PBEsol predicts that Al₄P₃Sb (space group #160) has a density of states within about 0.2 eV of the Fermi level of 0.047 states/eV per atom.
r²SCAN+D3(BJ) gives BeCdSe₂ (space group #33) a mean electronic relative permittivity of 6.078 and a long-wavelength refractive index (mean over directions) of 2.465.
HISS predicts that SnGe₂SiS₈ (space group #81) (cell parameters taken from SnGe₂SiSe₈) has a theoretical band gap of 4.10 eV.
PBEsol predicts that ZrTiSn₂C₄ (space group #156) (remark: without LO-TO splitting) has a highest zone-center phonon frequency of 719 cm-1.
rVV10 predicts that NiAs-type titanium(II) selenide has a density of states within about 0.2 eV of the Fermi level of 0.696 states/eV per atom and a mean Fermi velocity of 2.239 10⁵ m/s.
HSE06 predicts that WGeSi (space group #65) has a bulk modulus of 220 GPa.
r²SCAN gives Sc2SeS2 (space group Fdd2) a bulk modulus of 58 GPa.
optB88-vdW gives NiCu₃Ag₂ (space group #164) (+1% uniaxial strain parallel to [0001]) a volume of 13.9 Å³/atom.
PET-MAD-S 1.6 (machine-learned potential) gives TlSe-type InGaTe2 (space group I4/mcm) (+2% biaxial strain in the (110) plane, other dimensions held) an energy relative to the unstrained cell of 4.226 meV/atom and a mean in-plane stress, positive in tension of 1.037 GPa.
LDA predicts that Cu2GeSSe2 (space group Cmc21) (+2.4% biaxial strain in the (010) plane, other dimensions held) (remark: doubtful: the gap is so narrow that the bands may be crossed or inverted) has a theoretical band gap of 0.03 eV.
r²SCANh predicts that Al₄PAsSb₂ (space group #38) (cell parameters taken from Ga₄PAsSb₂) has a theoretical band gap of 1.45 eV.
SevenNet-0 (machine-learned potential) predicts that BaBi₂S₂O₄ (space group #5) has an elastic Debye temperature of 220.7 K.